Simulation summary

NbMoReWS8 (Pmm2, #25), -2% (010) biaxial strain | r²SCAN+rVV10 | density of states within about 0.4 eV of the Fermi energy 0.357 states/eV per atom
zinc tin oxide ZnSn5O6 (Pm, #6), under an applied pressure of 2.5 GPa | revTPSS | density of states within about 0.4 eV of the Fermi energy 0.088 states/eV per atom